First-principles data

At the PET-OMat-S (machine-learned potential) level, SnSi7 (Cm) (+1.6% biaxial strain in the (001) plane, other dimensions held) shows an energy relative to the unstrained cell of 6.379 meV/atom and a mean in-plane stress, positive in tension of 2.822 GPa.
According to optPBE-vdW, HfZrSi2O8 (I-4) (-2.4% biaxial strain in the (001) plane) has an energy relative to the unstrained cell of 18.42 meV/atom and a mean in-plane stress, positive in tension of -12.22 GPa.
At the LDA level, lithium orthoniobate (I4/mmm, no. 139) (-0.75% biaxial strain in the (110) plane) shows an energy relative to the unstrained cell of 1.077 meV/atom and a mean in-plane stress, positive in tension of -2.029 GPa.
According to PET-OMat-S (machine-learned potential), Mn3Ga2Al (Cmmm, no. 65) (+1.5% shear strain between [010] and [001]) has an energy relative to the unstrained cell of 0.856 meV/atom and a shear stress of 1.393 GPa.
At the r2SCAN+rVV10 level, ordered ZnS0.5Te0.5 (R3m, no. 160) (+3.6% shear strain between [0001] and [1-100]) shows an energy relative to the unstrained cell of 2.385 meV/atom and a shear stress of 0.907 GPa.
At the LDA level, sodium cadmium phosphate (I-4, no. 82) (+1.5% biaxial strain in the (100) plane) shows an energy relative to the unstrained cell of 1.444 meV/atom and a mean in-plane stress, positive in tension of 1.037 GPa.
At the r2SCAN level, Y2C3N6 (C2/m, no. 12) (-3% biaxial strain in the (001) plane) shows an energy relative to the unstrained cell of 13.20 meV/atom and a mean in-plane stress, positive in tension of -5.809 GPa.
At the CHGNet 0.3.0 (machine-learned potential) level, Pt4AlGa3Ge4 (P-43m, no. 215) (-1% uniaxial strain along [001]) shows an energy relative to the unstrained cell of -0.030 meV/atom and a uniaxial stress, positive in tension of 0.065 GPa.
According to GFN1-xTB (tight binding), GaAl5PAs5 (P3m1, no. 156) (-2.4% biaxial strain in the (0001) plane) has an energy relative to the unstrained cell of 11.97 meV/atom and a mean in-plane stress, positive in tension of -3.791 GPa.
At the PET-OMat-S+D3(BJ) (machine-learned potential) level, GeBiTe2Se (C2, no. 5) (+1% biaxial strain in the (001) plane) shows an energy relative to the unstrained cell of 1.272 meV/atom and a mean in-plane stress, positive in tension of 0.614 GPa.
At the rev-vdW-DF2 level, platinum disulfide (P6_3mc, no. 186) (-0.8% biaxial strain in the (0001) plane) shows an energy relative to the unstrained cell of 1.698 meV/atom and a mean in-plane stress, positive in tension of -1.671 GPa.
At the PBEsol level, ordered Sn0.5Ge0.5O2 (Pmmm, no. 47) (+1.5% uniaxial strain along [100]) shows an energy relative to the unstrained cell of 2.373 meV/atom and a uniaxial stress, positive in tension of 4.619 GPa.
At the PBEsol level, rutile tin dioxide (P4_2/mnm, no. 136) (+1% biaxial strain in the (100) plane) shows an energy relative to the unstrained cell of 1.838 meV/atom and a mean in-plane stress, positive in tension of 2.562 GPa.
According to PBEsol+D3(BJ), BaLaAgS3 (Cmcm) (+3% uniaxial strain along [001]) has an energy relative to the unstrained cell of 5.457 meV/atom and a uniaxial stress, positive in tension of 2.459 GPa.
According to r2SCAN+D3(BJ)-ATM, Ga4N3As (P3m1, no. 156) (-1.5% biaxial strain in the (10-10) plane) (remark: doubtful) has an energy relative to the unstrained cell of 4.875 meV/atom.
According to PET-MAD-S 1.6 (machine-learned potential), MoPt2-type VPt2 (Immm) (+1% biaxial strain in the (001) plane) has an energy relative to the unstrained cell of 3.183 meV/atom and a mean in-plane stress, positive in tension of 3.529 GPa.
According to r2SCAN+D3(BJ), berndtite (tin disulfide) (P-3m1, no. 164) (+2.4% shear strain between [0001] and [11-20]) has an energy relative to the unstrained cell of 0.400 meV/atom and a shear stress of 0.228 GPa.
According to r2SCAN+D3(BJ), HfSn3SSe7 (P3m1, no. 156) (+2.4% biaxial strain in the (0001) plane, other dimensions held) has an energy relative to the unstrained cell of 12.84 meV/atom and a mean in-plane stress, positive in tension of 3.162 GPa.
At the LDA level, Bi3SbS4Br4 (P1, no. 1) (-1.2% biaxial strain in the (100) plane) shows an energy relative to the unstrained cell of 1.524 meV/atom and a mean in-plane stress, positive in tension of -0.794 GPa.
At the PBEsol level, palladium diselenide (Pbca, no. 61) (-1% uniaxial strain along [100]) shows an energy relative to the unstrained cell of 0.111 meV/atom and a uniaxial stress, positive in tension of -0.427 GPa.
At the r2SCAN level, silica (Ibam, no. 72) (-3.6% uniaxial strain along [100]) shows an energy relative to the unstrained cell of 3.159 meV/atom and a uniaxial stress, positive in tension of -2.336 GPa.
At the GFN1-xTB (tight binding) level, wurtzite aluminum phosphide (P6_3mc, no. 186) (+1.6% biaxial strain in the (0001) plane) shows an energy relative to the unstrained cell of 5.035 meV/atom and a mean in-plane stress, positive in tension of 2.248 GPa.
According to optPBE-vdW, TiTeSe2S2 (P-1, no. 2) (+1.2% biaxial strain in the (100) plane) has an energy relative to the unstrained cell of 1.284 meV/atom and a mean in-plane stress, positive in tension of 0.787 GPa.
According to r2SCAN+D3(BJ), ordered GaTe0.125Se0.875 (P3m1, no. 156) (-1.5% uniaxial strain along [11-20]) has an energy relative to the unstrained cell of 1.698 meV/atom and a uniaxial stress, positive in tension of -1.455 GPa.
At the r2SCAN level, BaAu2P4 (Fddd, no. 70) (-1% biaxial strain in the (010) plane) shows an energy relative to the unstrained cell of 0.855 meV/atom and a mean in-plane stress, positive in tension of -0.580 GPa.
According to PBEsol, ordered Ga0.25Al0.75N (P-43m, no. 215) (+0.75% biaxial strain in the (001) plane) has an energy relative to the unstrained cell of 0.898 meV/atom and a mean in-plane stress, positive in tension of 1.947 GPa.
At the vdW-DF3-opt1 level, zinc indium selenide (P-42m, no. 111) (+1% biaxial strain in the (001) plane) shows an energy relative to the unstrained cell of 0.658 meV/atom and a mean in-plane stress, positive in tension of 0.474 GPa.
At the PBEsol level, Cd2HgZnTe4 (P3m1) (+2.25% shear strain between [0001] and [11-20]) shows an energy relative to the unstrained cell of 0.653 meV/atom and a shear stress of 0.284 GPa.
At the r2SCAN level, CsAcF4 (P4/mmm, no. 123) (+2% uniaxial strain along [001]) shows an energy relative to the unstrained cell of 1.716 meV/atom and a uniaxial stress, positive in tension of 1.303 GPa.
At the SG4 level, In3GaSbAs3 (Amm2, no. 38) (+3.6% biaxial strain in the (100) plane) shows an energy relative to the unstrained cell of 22.78 meV/atom and a mean in-plane stress, positive in tension of 3.463 GPa.
At the r2SCAN level, Cs2CaI4 (I4/mmm, no. 139) (-0.8% biaxial strain in the (001) plane) shows an energy relative to the unstrained cell of 0.607 meV/atom and a mean in-plane stress, positive in tension of -0.239 GPa.
At the r2SCAN level, CdZnIn4O8 (R3m, no. 160) (-0.8% biaxial strain in the (0001) plane) shows an energy relative to the unstrained cell of 1.389 meV/atom and a mean in-plane stress, positive in tension of -2.111 GPa.